Simulation summary

compound	symmetry	functional	net magnetization [μ_B/atom]
hexagonal CaGaGe	P6_3/mmc, no. 194	r²SCAN	0.00
monoclinic Sn8Ge(SCN)7NSF8	Cm, no. 8	HSE06+D3	0.00
Ni2TiSi	Fm-3m	r²SCAN	0.00
hexagonal Na2Rh12Ge7	P-6, no. 174	r²SCAN	0.00
cubic MgZn26S27	F-43m, no. 216	r²SCANh	0.00
A15 Nb3Rh	-	r²SCAN	0.00
pyrite-type PdSb2	-	r²SCAN	0.00
orthorhombic Sc3Cu	Pnma, no. 62	r²SCAN	0.00